DFT results

MoSi2 in #139, (001) cleavage with Si replacing Mo atoms at the fracture plane, C11b, Γ(Si) = 2.44 nm⁻² (1 per 4 2D primitive cells), charge-neutral, cut at a 1.33 Å plane spacing, Si outermost on both sides / DFT-r2SCAN / energy per unit area to pull the two half-crystals rigidly apart by 0.25 Å: 0.347 J/m² / energy per unit area to pull the two half-crystals rigidly apart by 0.45 Å: 0.878 J/m² / energy per unit area to pull the two half-crystals rigidly apart by 0.52 Å: 1.078 J/m² / energy per unit area to pull the two half-crystals rigidly apart by 0.65 Å: 1.447 J/m² / energy per unit area to pull the two half-crystals rigidly apart by 0.9 Å: 2.107 J/m² / energy per unit area to pull the two half-crystals rigidly apart by 1.4 Å: 3.102 J/m²
hydroxylated α-Al2O3(0001), with 15.3 bridging OH per nm², O atom (in C10H14IrO4; bonded to C; accepting 2 H bonds from O) of the adsorbed product of the step O-H* + Ir(acac)3 → O-Ir(acac)2* + Hacac, coverage 0.73 per nm² / PBEsol ΔSCF on r2SCAN+rVV10 geometries (remark: its lab check passed, but had no case like this; the product may have lower forms) / oxygen 1s core-electron binding energy shift (ΔCEBE) from the same level in the substrate: 0.15 eV
amorphous In-Ga-Zn oxide (In:Ga:Zn = 2:3:1), O atom (of those within 4 Å) whose 1s level changes most at an O vacancy holding one H (charge -1; with two electrons trapped on metals) / HSE06 ΔSCF on r2SCAN geometries (remark: not checked against measurements; a learned potential made the glass; some sites may ionize in a larger cell; some sites aren't minima in HSE06; some sites include a lasting rearrangement of the glass; most sites are probably less stable than at charge +1) / 1σ spread of the O 1s core-level binding-energy shift over 30 sites: 0.53 eV
wurtzite CdSe in #186, substitutional manganese impurity at the cadmium site, under the most favourable growth conditions for the dopant, Δμ_Mn = -0.54 eV and Δμ_Cd = 0 eV relative to the elemental phases / r2SCAN+rVV10 with HSE06 band edges (remark: the defect may not keep this charge in a larger cell; not checked against measurements) / formation energy E_f of the defect with charge +2 for a Fermi level at the top of the valence band: 0.69 eV / formation energy E_f of the defect with charge +1 for a Fermi level at the top of the valence band: 0.24 eV
Fe in #229, (100) cleavage with As replacing Fe atoms at the fracture plane, As areal density 3.22 nm⁻², i.e. 1 per 4 in-plane primitive cells, uncharged cell, interlayer spacing 1.39 Å at the cut / DFT-PBEsol / cleavage stress σ at an opening of 0.25 Å (unrelaxed): 25.3 GPa / cleavage stress σ at an opening of 0.45 Å (unrelaxed): 33.6 GPa / cleavage stress σ at an opening of 0.59 Å (unrelaxed): 35.2 GPa / cleavage stress σ at an opening of 0.65 Å (unrelaxed): 34.9 GPa / cleavage stress σ at an opening of 0.9 Å (unrelaxed): 30.6 GPa / cleavage stress σ at an opening of 1.4 Å (unrelaxed): 17.7 GPa
β-Ga2O3 in #12, substitutional carbon impurity at the oxygen site, O site of threefold coordination with two tetrahedrally coordinated Ga neighbors, -1 charge state, 1 unpaired e⁻, without free-carrier scattering, defect density 1×10^20 cm^-3 / PBEsol (partly with r2SCAN force constants) + T-matrix and Boltzmann transport (remark: the same calculation in r2SCAN missed its lab check on dopants that give free carriers; the defect's scattering is probably a little low; leaves out scattering by the defect's spin or reorientation; the longest shear waves are probably too slow) / average rate of phonon scattering by defects at 1 THz from bond-stiffness changes alone: 0.11 ns⁻¹
the aqueous cleavage of the Si-Si bond of Si(OH)3-Si(SiH3)2GeH3 (a cluster model of SiGe) by F⁻, 3 further explicit waters, etchant at 1 mol/L, associative path / PBE0-D3(BJ)/SMD//B3LYP-D4 (remark: this method missed its lab check) / Gibbs free energy of the reactant complex relative to the separated reactants at 25 °C: 8.6 kJ/mol / Gibbs energy of activation Δ‡G for TS1 measured from the isolated reactants (formation of the Si-F bond, 25 °C): 43.9 kJ/mol / Gibbs energy change from the separated reactants to the first intermediate (adduct) at 25 °C: 28.3 kJ/mol / relative Gibbs energy of TS2 (Si-Si cleavage, 25 °C, separated reactants = 0): 31.7 kJ/mol / Gibbs free energy of the second intermediate (bond cleaved, new group on the central atom) relative to the separated reactants at 25 °C: -8.4 kJ/mol / G(TS3, H transfer) − G(isolated reactants) at 25 °C: 6.3 kJ/mol
In-Ga-Zn oxide (amorphous, 5:1:6 metal atomic ratio), O atom (neighbours In at 2.12 Å (which has 5 O), In at 2.15 Å (6 O), In at 2.21 Å (3 O); 3.06 Å from the defect) at an O vacancy with one H 2.1 Å away (charge -1; as H on metal; the missing O was bonded to 2 In and 2 Zn; the metals nearest to the vacant site are In at 1.4 Å, Zn at 2.2 Å, Zn at 2.6 Å, Zn at 2.7 Å and In at 2.7 Å) / HSE06 ΔSCF on r2SCAN geometries (remark: not checked against measurements; a learned potential made the glass; the structure isn't a minimum in HSE06; it may ionize in a larger cell; metals trap two of the electrons, and in HSE06 such forms are almost never as stable as charge +1; without the cell's charged background, about 0.2 eV higher per unit of positive charge) / O 1s chemical shift in binding energy, referenced to the average of all O sites in the defect-free film: -0.71 eV
bare InP(110) surface, reaction Mg (adatom) + In (top layer) → Mg (top layer) + In (adatom) (incorporation of an adatom), surface cell area 1.47 nm² / HSE06-D3(BJ)//r2SCAN+rVV10 (remark: not checked against measurements) / incorporation energy (negative if favourable): -0.72 eV
gadolinium-doped HfO2 in the polar Pca2_1 phase, Gd on 12.5% of cation sites with compensating V_O on 3.12% of O sites, ε = 0% (biaxial), (001) film, Hf28Gd4O62 SQS supercell, uniform P reversal along the tetragonal-mediated path / r2SCAN+rVV10 (remark: this method missed its lab check; real films switch at far lower fields) / intrinsic E_c from the steepest slope of the path (forward): 10.2 MV/cm / backward intrinsic coercive field (maximum-slope estimate from the switching path): 2.2 MV/cm
the third transition state in the aqueous cleavage of the Zr-O bond of Zr(OH)3-OZr(OH)3 (a cluster model of ZrO2) by HO2⁻ (keeping its O-O bond), 3 further explicit waters, etchant at 1 mol/L, a path on which the metal first binds the new group; at this point: H transfer / B3LYP-D4/C-PCM / Zr–O(leaving group) distance: 2.175 angstrom / modulus of the imaginary frequency ω_i: 95 cm^-1
post-reaction complex of the abstraction RuCl2(CO)3 + SiCl3 → RuCl(CO)3 + SiCl4 in the gas phase, spin multiplicity 2 / PBE0-D3(BJ)//ωB97X-D3(BJ) (remark: not checked against measurements) / relative enthalpy at 298 K (vs. separated reactants): -179.3 kJ/mol
aluminum silicate model compound SiF3-OAl(OH)2(H2O) undergoing Si–O cleavage by HF combined with H3O⁺ in aqueous medium, extra explicit H2O: 3, etchant: 1 mol/L, preassociated, mechanism: associative / ωB97M-V/C-PCM//B3LYP-D4 (remark: this method missed its lab check; includes the metal's uptake of water; the metal may hold too few waters; forms with a further bridge, which can be much lower, were left out) / Gibbs energy ΔG at 25 °C of the third intermediate (an adduct) referenced to infinitely separated reactants: -73.6 kJ/mol / fourth transition-state free energy with respect to infinitely separated reactants (2 hydrogen transfers, 25 °C): -65.8 kJ/mol / ΔG of adduct intermediate IM4 with respect to the separate reactants at 25 °C: -78.6 kJ/mol / Gibbs free energy of the fifth transition state (Si–O bond cleavage) relative to the separated reactants at 25 °C: -36.3 kJ/mol / G(product complex) − G(separated reactants) at 25 °C: -51.3 kJ/mol
amorphous ternary oxide containing gallium and zinc in a mole ratio of 1 to 2, O atom (neighbours Zn at 1.82 Å (which has 3 O), Ga at 1.87 Å (4 O), Zn at 1.97 Å (4 O); 3.85 Å from the defect) at an O vacancy with one H 2.1 Å away (charge +1; as H on metal; the missing O was bonded to 3 Ga; the metals nearest to the vacant site are Ga at 1.9 Å, Ga at 2.2 Å, Ga at 2.4 Å, Zn at 2.6 Å and Zn at 2.7 Å) / LAK ΔSCF on r2SCAN geometries (remark: not checked against measurements; a learned potential made the glass; without the cell's charged background, about 0.2 eV higher per unit of positive charge) / O 1s chemical shift in binding energy, referenced to the average of all O sites in the defect-free film: 0.37 eV
bixbyite In2O3 in #206, substitutional manganese impurity at the indium site, In site surrounded by 6 O atoms averaging 2.18 Å away, m_tot(q = +1) = 3 μB, m_tot(q = 0) = 4 μB, q = 0 not in its ground-state configuration / DFT-r2SCAN (remark: one charge would lose its carrier to a band; the host also self-traps holes; such barriers missed their lab check, and real ones can be far lower) / hole capture barrier E_b (classical, CCD, initial charge state q = 0): 0.13 eV
alpha-Ti in #194, substitutional rhodium dopant / DFT-r2SCAN (remark: the same calculation in PBEsol missed its lab check) / lowest eigenvalue of the elastic dipole tensor (positive for lattice expansion): -5.4 eV / intermediate eigenvalue of the elastic dipole tensor (positive for lattice expansion): -3.9 eV / largest principal value of the elastic dipole tensor (positive for lattice expansion): -3.9 eV
individual Fe atom on an uncovered AlN(10-10) substrate / transition-state theory on HSE06//r2SCAN+rVV10 with r2SCAN+rVV10's prefactor (remark: the same calculation in r2SCAN+rVV10 missed its lab check on barriers) / rate constant k_hop(25 °C) per path, second easiest direction: 3.6e-12 s⁻¹ / rate constant k_hop(100 °C) per path, second easiest direction: 2.6e-07 s⁻¹ / rate constant k_hop(250 °C) per path, second easiest direction: 0.095 s⁻¹ / rate constant k_hop(400 °C) per path, second easiest direction: 110 s⁻¹
a free-standing (-111) film of 6 cation layers cut from monoclinic (P21/c) HfO2, with 2 H2O taken up on each face, doped with 2 Y for Hf and 1 O vacancy per 44 Å² cell, dopants in the second cation layer / one-shot HSE06 on r2SCAN+rVV10 orbitals and geometries (remark: the same calculation in r2SCAN+rVV10 missed its lab check) / segregation energy ΔE_seg (zero for Y at the film centre, negative = more stable): -0.196 eV per Y
amorphous ternary oxide containing indium and zinc in a mole ratio of 5 to 1, O atom (bonded to 4 In at 2.12 to 2.38 Å) (the lower in coupling of 2 such), non-defective cell, melt-quench realization 7 / LAK on r2SCAN geometries (remark: such values missed their lab check; a learned potential made the glass) / ¹⁷O QCC (C_Q): -2.38 MHz
AlTi in #123, unsupported 1.39-nm-thick nanosheet with (111) faces, made, orientations relative to the four-atom cell axes, thickness of 6 atomic planes, conduction along [1-10] at 300 K / PBEsol on rescaled r2SCAN geometries (remark: not checked against measurements; a lower magnetic state may have been missed) / ballistic electrical conductance per unit transverse length: 10.2 G₀/nm / specific ballistic conductance G_b/A: 0.570 ×10¹⁵ S/m² / ballistic conductance per area normalized to the bulk value: 0.643 / CRTA conductivity divided by the bulk value at identical τ: 0.435 / ratio of majority-spin to total ballistic conductance: 44 %
H/InN(000-1), with the reaction site excluded from the H coverage, reaction C2H5* + H* → C2H6(g) (recombinative desorption) at two neighbouring top atoms (N-C2H5 and N-H), 75% H coverage of the top-layer atoms, lateral cell area 1.30 nm² / RPBE//r2SCAN+rVV10 (remark: not checked against measurements) / overall reaction energy, products separated: 3.06 eV
aqueous cleavage of the Ti-N bond of Ti(OOH)(OH)2-NHTi(OH)3 (a cluster model of titanium nitride in peroxide) by H3PO4, 3 extra explicit H2O, [etchant] = 1 M, incoming ligand coordinates to the metal first / ωB97M-V/C-PCM//B3LYP-D4 (remark: this method missed its lab check; the metal has fewer neighbors than in many solids, so may react far more easily than its film; the metal may hold too few waters; ωB97M-V's barriers on metals are below measured ones; forms with a further bridge, which can be much lower, were left out) / Δ‡G at 25 °C (greatest increase from the reactants or any preceding local minimum): 39.6 kJ/mol / per-bond log10 TST rate (rate in s⁻¹) for 1 M etchant at T = 25 °C: 5.9
dangling bond of N3≡Ga• type near the SiO2 interface with both polar faces of Al0.25Ga0.75N, 0.6 Å into the Al0.25Ga0.75N from interface 1, the metal face, (0001), of Al0.25Ga0.75N against SiO2, total charge 0, reaction: among the atoms of Ga-H + HCl, a step that breaks Ga-O, Ga-H and Cl-H and forms Al-Cl and H-H / RPBE (remark: one path at one site in one model; an end point may not be fully relaxed; may include a change elsewhere in the stack; not checked against measurements) / energy of the initial state with respect to a lone neutral passivated site and a free HCl molecule: 1.64 eV
gas-phase reaction Cr(CO)5(PH3) → Cr(CO)4(PH3) + CO / a collision-limit estimate on r2SCAN-D4//PBE0-D3(BJ) (remark: not checked against measurements) / upper bound on log10(k∞/s⁻¹) at 200 °C: -2.6 / upper bound on log10(k∞/s⁻¹) at 300 °C: 1.1 / upper bound on log10(k∞/s⁻¹) at 400 °C: 3.7